First-principles data

Formula; Space group; Theory; Shear modulus [GPa]; Young's modulus [GPa]
orthorhombic MgB2C2; Cmce, no. 64; r2SCAN meta-GGA; 112; 274